Calculated properties

[hybrid DFT (HSE06)] Zn2HgS2Te (space group I-4m2, #119), under 3 GPa pressure: mean electron mass = 0.14 m_e
[DFT (LDA)] Rb3K2CuAsP (space group R-3m), R-3m order with 100% unlike pairs (remark: doubtful): hole mass (harmonic mean over directions) = 1.264 m_e